With HSE06, we obtain for the complex formed by a nitrogen monovacancy and a hafnium-for-aluminum substitution in wurtzite AlN (space group P63mc) (charge +1, spin 1/2, about Cs symmetry, nucleus: N with 4 Al at 1.87 to 1.90 Å, 3.61 Å from the atom with the most spin, mean of 2 alike) a nitrogen-14 hyperfine interaction tensor eigenvalue closest to zero of 14.1 MHz, an intermediate-magnitude principal value of the ¹⁴N hyperfine tensor of 14.3 MHz, a largest-magnitude principal value of the ¹⁴N hyperfine tensor of 22.8 MHz and a core spin-polarisation contribution to the ¹⁴N Fermi contact term of -2.55 MHz.